formula; space group; system; functional; remark; result
Al(CH3)F2* dissociation into AlF2* and CH3* on Pt(111); -; -; harmonic transition-state theory on rev-vdW-DF2; "this method missed its lab check on barriers; a bond is so stretched that an adsorbate may be little more than its pieces"; "lg(k_fwd/s⁻¹) at 200 °C 12.0; lg(k_fwd/s⁻¹) at 300 °C 12.1; lg(k_fwd/s⁻¹) at 400 °C 12.2"
wurtzite gallium mononitride; P63mc, #186; complex of a lithium-on-gallium substitution and an iron-on-gallium substitution, charge -2, spin 5/2, about Cs symmetry, nucleus: Fe with 4 N at 1.88 to 2.02 Å, part of the defect and with the most spin; HSE06; -; "∫(ρ↑ − ρ↓) dV over the atom's Voronoi cell 4.107 electrons; site-projected net spin of s character (PAW sphere) 0.020 electrons; Np↑ − Np↓ in the atom's PAW sphere 0.088 electrons; Nd↑ − Nd↓ in the atom's PAW sphere 3.909 electrons"
rhenium; P63/mmc, #194; interstitial oxygen diffusion, slowest diffusion direction, parallel to the (001) plane; r2SCAN + harmonic transition-state theory; "this method missed its lab check on diffusivities; reaching this path from the most stable site may cost more"; "log₁₀[D(100 °C)/(m² s⁻¹)] -26.6; log₁₀[D(400 °C)/(m² s⁻¹)] -17.5; log₁₀[D(800 °C)/(m² s⁻¹)] -13.2; apparent activation energy of the diffusion coefficient at 400 °C 1.52 eV; log10 D0 (D0 in m²/s, T = 400 °C) -6.1"
Al6Re; Cmcm, #63; 0.2 at% Al above stoichiometry; PBEsol + transition-state theory with r2SCAN vibrations; "the same calculation in r2SCAN missed its lab check on diffusion in compounds; a lower path may exist; may depend on the cell's size"; "Ea(Re, ∥ c, 300 °C) for net transport, non-tracer 3.82 eV; log10 D_Re (cm²/s) at 100 °C, ∥ c, net transport, not tracer -54.2; log10 D_Re (cm²/s) at 300 °C, ∥ c, net transport, not tracer -36.2; log10 D_Re (cm²/s) at 400 °C, ∥ c, net transport, not tracer -31.2"
amorphous In-Ga-Zn-O (In:Ga:Zn = 5:1:6); -; "In atom (with a share of the trapped electrons; neighbours O at 2.16, 2.18 and 2.21 Å; nearest metal Zn at 3.06 Å; 2.33 Å from the defect) at an O vacancy holding two H (charge 0; as one H on metal and a hydroxyl; the missing O was bonded to 2 In and 1 Ga; nearest metals Ga at 1.9 Å, In at 2.3 Å, In at 2.5 Å, Zn at 3.2 Å and Zn at 3.8 Å)"; r2SCAN ΔSCF; "not checked against measurements; a learned potential made the glass; it may ionize in a larger cell"; In 3d binding energy relative to the average for indium in the defect-free film -1.01 eV
HCl adsorbed on Si-terminated PtSi(011) (axes b < a < c) precovered with 7.6 Pt per nm²; -; 1.58 nm² cell; r2SCAN+rVV10//rev-vdW-DF2; "the same calculation in rev-vdW-DF2 missed its lab check on clean surfaces; an adsorbed state may be short-lived; the layer has a lower arrangement that the search missed"; binding energy to the surface (negative if bound) -0.43 eV
regular Zn atom (as a self-trapping site) near the interface of amorphous HfO2 on amorphous InGaZn4O7; -; a-InGaZn4O7 side, 4.4 Å from interface 2, site with 4 O nearest neighbors; HSE06; "one site in one model; shallow levels aren't counted"; equilibrium charge state over the entire bandgap of amorphous InGaZn4O7 0.00 e
Al(C2H5)3* → Al(C2H5)2* + C2H5* on I-precovered (5.2 nm⁻²) Al/Sc-terminated Al3Sc(111); -; 1.16 nm² of surface per periodic cell; harmonic transition-state theory on optB88-vdW//rev-vdW-DF2; "the same calculation in rev-vdW-DF2 missed its lab check on clean surfaces' barriers; the saddle has no imaginary mode on a rigid slab; may be too fast, as any rise to the separated fragments isn't counted"; "lg(k_fwd/s⁻¹) at 200 °C 6.7; lg(k_fwd/s⁻¹) at 300 °C 7.5; lg(k_fwd/s⁻¹) at 400 °C 8.1"
gaseous NbFCl; -; name: chlorofluoroniobium; binary-encounter-Bethe (BEB) theory on G0W0 levels//ωB97X-D3(BJ); not checked against measurements; "total electron-impact ionization cross section at the peak 9.89 Å²; position of the maximum in the electron ionisation cross-section 74 eV"
copper; Fm-3m, #225; substitutional-interstitial Ni-C pair (Ni on the Cu site), cell with 108 lattice sites, defect–defect distance 1.78 Å, 4 bridging host atoms, C 5-fold coordinated to Cu; PBEsol on rescaled r2SCAN geometries; not checked against measurements; binding energy Eb (positive values indicate an attractive interaction) 0.508 eV
MgZnO2:F (Pmc2₁, No. 26) with F substituting for 1.56% of the O (6.6×10²⁰ cm⁻³); -; ordered alloy, periodic array of neutral dopants, site beside 2 Mg and 2 Zn, at the undoped r2SCAN lattice, site symmetry m, no spin-orbit coupling; r²SCAN; "not checked against measurements; another form is close in energy, and other methods may prefer it"; "relative band velocity at EF (doped/undoped, with the dopant-array band-folding correction) 0.99; Fermi-surface spectral weight of the unfolded band 98 %; projection of the band onto F atoms at the Fermi surface 0.8 %; wavefunction weight of the undoped band on the replaced atom at kF 1.0 %"
vitreous GeS2; -; one Cl2 molecule, transition state at a single cell's bottleneck: centre to nearest atom of the empty glass 1.91 Å, shortest guest–glass separation Cl···S 3.06 Å; r2SCAN+rVV10; "a learned potential made the glass; for the intact gas, which may also react with the glass"; "overall charge on the molecule by Bader partitioning -0.06 e; molecular bond length 1.981 Å; largest shift in position of a host atom 1.79 Å; E_strain (glass) 1.06 eV"
α-cristobalite SiO2(101) with 4.9 single silanols per nm²; -; "N atom (in C6H16HfN2O; bonded to 2 C and Hf; N-C 1.44 to 1.45 Å, N-Hf 2.16 Å) of the adsorbed product of the step O-Hf(NEtMe)3* + O → O-HfO(NEtMe)2* + NEtMe (earlier: Hf(NEtMe)4 binds at O-H and loses NEtMe as HNEtMe), coverage 0.61 per nm²"; PBEsol ΔSCF on r2SCAN+rVV10 geometries; "not checked against measurements; the product may have lower forms; less sure, as electrons probably drifted into a level that the hole pulls down; about the mean of a spin-split line"; N 1s BE shift with respect to N attached to 2 C and one Hf in gas-phase tetrakis(ethylmethylamino)hafnium 1.00 eV
zinc-blende gallium monoarsenide; F-43m, #216; complex of a vacancy on the arsenic sublattice and an oxygen-on-arsenic substitution, net magnetization 0 μB (q = 0), 1 μB (q = -1); r²SCAN; "one charge is never the lowest (negative U); the same atoms are lower as another defect; such values missed their lab check"; emission linewidth at 0 K for hole capture by the -1 charge state 0.15 eV
bare monoclinic ZrO2(-111); -; "C atom (bonded to 3 H and N; C-N 1.45 Å; one of 7 alike) of intact adsorbed Zr(NMe2)4, coverage 0.75 per nm²"; r2SCAN ΔSCF on r2SCAN+rVV10 geometries; "its lab check passed, but had no case like this; at best metastable, as a reacted form is lower"; C 1s core-level binding energy (CLBE, from the surface's pre-adsorption vacuum level, aligned to one measured peak) 290.47 eV
reaction Ru(Me-amd)2(CO)2* → Ru(CH3NC(CH3)NCH2)(Me-amd)(CO)2* + H* on Ru(0001) precovered with 12.6 Si per nm²; -; 1.59 nm² cell, Me-amd: N,N'-dimethylacetamidinate; harmonic transition-state theory on rev-vdW-DF2; "this method missed its lab check on clean surfaces' barriers; the surface itself rearranges; an adsorbed state may be short-lived; the layer has a lower arrangement that the search missed; the search may have missed a lower arrangement of the layer"; "lg(k_fwd/s⁻¹) at 200 °C 7.2; lg(k_fwd/s⁻¹) at 300 °C 8.0; lg(k_fwd/s⁻¹) at 400 °C 8.6"
β-Si3N4(0001) surface with 6.0 F and 6.0 NH per nm²; -; "N atom (in C6H18N3Zr; bonded to 2 C and Zr; one of 3 alike) of reacted Zr(NMe2)4 (split into C6H18FN3Zr (with F from the slab, with no bond to the surface) and C2H6N (on Si)), adsorbed at a surface density of 0.67 × 10¹⁴ per cm²"; r2SCAN+rVV10; other products may be lower; "smallest bond length d(N–C) 1.44 Å; longest N-C bond distance 1.45 Å; nitrogen–zirconium bond length 2.03 Å; Δz above the uppermost heavy atom of the adsorbate-free surface 3.2 Å"
non-crystalline In-Zn oxide of metal composition In:Zn = 1:2; -; O atom (bonded to 1 In and 3 Zn at 1.96 to 2.20 Å), quenched, defect-free, sample ID 4; r2SCAN with semicore states; "such values missed their lab check; a learned potential made the glass"; ¹⁷O quadrupole coupling C_Q (eQV_zz/h) -2.34 MHz
polar orthorhombic (Pca21) ZrO2 with Zn on 3.12% of the cation sites and compensating vacancies on 1.56% of the O sites; -; (111) film biaxially strained by -2%, one Zr31ZnO63 SQS, P reversal in 32 f.u., lowest path found, path unconstrained; r2SCAN+rVV10; not checked against measurements; ΔEsw (switching barrier) 19.9 meV per formula unit
SiO2/Al0.25Ga0.75N system (polar Al0.25Ga0.75N orientations); -; "N atom (bonded to 2 Al at 1.88 to 1.89 Å and 1 Ga at 1.93 Å; 0.0 Å from the defect's centre; 1.0 Å into the Al0.25Ga0.75N from the interface at the N face (000-1) of Al0.25Ga0.75N) at an N dangling bond (backed by two Al and one Ga) (charge 0; spin moment 1 μB; 1.0 Å into the Al0.25Ga0.75N from the interface at the N face (000-1) of Al0.25Ga0.75N) in a stack"; HSE06; one small model of the interface; N IAO charge (ground state) -0.67 e
H-saturated Ge(100)-2×1 (two H per dimer, one on each Ge); -; "band of the N-C stretch of CH2 bonded to C and N (mixed with the C-C stretch of CH3 bonded to C; the lower in wavenumber of 2 such; one mode per cell) at the reacting site after the step Ge-H* + Hf(NEtMe)4 → Ge-NEtMe* + HfH(NEtMe)3, cell covering 1.3 square nanometres"; r2SCAN+rVV10; "not checked against measurements; the product may have lower forms"; infrared intensity per cell for polarization perpendicular to the surface 11 km/mol
Pca2₁ ZrO2 with 6.25% La on cation sites and 3.12% F on anion sites; -; σ = 0, Zr30La2O62F2 SQS (one configuration), lowest path found for P reversal of 32 f.u., no constraint on the path; HSE06 on r2SCAN+rVV10 geometries; -; calculated band-gap energy (at the transition state) 5.66 eV
H-saturated Si(100)-2×1 (two H per dimer, one on each Si); -; "band of the C-C stretch of CH bonded to two C and Hf (mixed with the bend of CH bonded to two C and Hf; C-C stretch of CH3 bonded to C; the highest in wavenumber of 3 such; 2 modes per cell) at the reacting site after the step Si-H* + Hf(MeCp)2Me(OMe) → Si-Hf(MeCp)2(OMe)* + CH4, cell covering 1.2 square nanometres"; r2SCAN+rVV10; "not checked against measurements; the product may have lower forms"; infrared intensity per cell for polarization perpendicular to the surface 5.6 km/mol
Ti diffusion along the coincidence interface of Ru(0001) with O-terminated α-quartz SiO2(0001); -; matched at 13:4 surface cells, rotated by 13.9°, SiO2 strained by -0.9% and -0.9%; RPBE; "the same calculation in r2SCAN missed its lab check; an idealized interface; may depend on the cell's width; metastable, as the host can rebuild around the defect"; interstitial or interstitialcy Ti defect energy, with the most stable Ti state there as zero 0.00 eV
single cobalt adatom on titanium (0001) subjected to 3% in-plane biaxial compression; -; -; transition-state theory on PBEsol; "not checked against measurements; probably depends on the cell's size; the program warned about an electronic state; functionals disagree on its spin; the clean slab's structure differs between functionals"; "single-path hopping rate in the most favourable direction at 25 °C 6e+07 s⁻¹; single-path hopping rate in the most favourable direction at 100 °C 5.1e+08 s⁻¹; single-path hopping rate in the most favourable direction at 250 °C 5.9e+09 s⁻¹; single-path hopping rate in the most favourable direction at 400 °C 2.3e+10 s⁻¹"
HfZrO4; Pc; N on O's site, on the O site with 2 Hf + 2 Zr neighbours at a mean 2.19 Å, net spin 0 μB at charge +5 and 1 μB at charge +4, in a metastable form at charge +5; r²SCAN; "it has rearranged away from the named sites; one charge is never the lowest (negative U); an unsure charge correction; one charge would lose its carrier to a band; a lower structure may be missing; the host also self-traps holes; from an extrapolated curve; such barriers missed their lab check, and real ones can be far lower"; hole capture barrier from Marcus theory (initial charge state +4) 0.46 eV
gaseous AsHEt; -; name: ethylhydridoarsenic; binary-encounter-Bethe (BEB) theory on G0W0 levels//ωB97X-D3(BJ); not checked against measurements; position of the maximum in the electron ionisation cross-section 64 eV
gaseous ZnEt2(NCMe); -; name: (acetonitrile)diethylzinc; binary-encounter-Bethe (BEB) theory on Hartree-Fock orbitals with an ωB97M-V threshold; this method missed its lab check; total electron-impact ionization cross section at the peak 20.7 Å²
H-covered Si0.5Ge0.5(100) surface (2×1, 1 H on each dimer atom); -; etch step (*Ge)2(*SiH)Ge• + SF4(g) → (*Ge)2(*SiH)GeF + SF3(g) (the dangling bond taking F from SF4), computational cell spanning 1.22 nm² in the surface plane; HSE06-D3(BJ)//r2SCAN+rVV10 with a ωB97M-V cluster correction; "not checked against measurements; a structure isn't fully relaxed; one random arrangement of the alloy"; reaction energy from separated reactants to separated products -0.69 eV
gaseous Sn(OAc); -; name: (acetato)tin; G0W0@ωB97X-D3(BJ)//ωB97X-D3(BJ); not checked against measurements; "ionisation energy of occupied level 13, counted from the highest, degenerate levels grouped 30.3 eV; ionisation energy of occupied level 14, counted from the highest, degenerate levels grouped 33.6 eV"
m-hafnium(IV) oxide; -; complex of a zirconium-on-hafnium substitution and a zirconium-on-hafnium substitution, net magnetization 0 μB (q = 0), 1 μB (q = -1); HSE06 + one-dimensional multiphonon theory; "from an extrapolated curve; such values missed their lab check badly, and real capture can be far faster"; "direct nonradiative multiphonon electron capture cross section at T = 300 K, initial charge state 0 3.6e-15 cm²; direct nonradiative multiphonon electron capture cross section at T = 150 K, initial charge state 0 1.8e-15 cm²; direct nonradiative multiphonon electron capture cross section at T = 450 K, initial charge state 0 5.5e-15 cm²; direct multiphonon electron capture coefficient at 300 K for the defect in charge state 0 3.3e-08 cm³/s; activation energy of the electron capture cross-section near 300 K, charge state 0 0.03 eV"
wurtzite ZnO(0001) slab between two MoSi2(110) contacts held at equal potential; -; 8 cation planes thick, tetragonal MoSi2 strained to fit the film, abrupt single-domain model, planes counted from the interface that the polarization points away from; r2SCAN+rVV10; "not checked against measurements; the electrode is strained by up to 5.6%"; "out-of-plane polar off-centering of cations relative to anions in cation plane 1 0.66 Å; out-of-plane polar off-centering of cations relative to anions in cation plane 2 0.65 Å; out-of-plane polar off-centering of cations relative to anions in cation plane 3 0.65 Å; out-of-plane polar off-centering of cations relative to anions in cation plane 4 0.65 Å; out-of-plane polar off-centering of cations relative to anions in cation plane 5 0.64 Å; out-of-plane polar off-centering of cations relative to anions in cation plane 6 0.64 Å"